First-principles data

Crystal & Space group & Case & Theory & Calculated energy gap [eV] \\
\hline
CuZr & Pm-3m & under biaxial strain of -2% in the (111) plane & PBE & 0.0 \\